{"formula": "Be₁₃C₅N₂", "sg": "P-3m1, No. 164", "xc": "r²SCAN", "density [g/cm³]": 2.42, "energy above competing phases [meV/atom]": 49, "cohesive energy [eV/atom]": 5.32}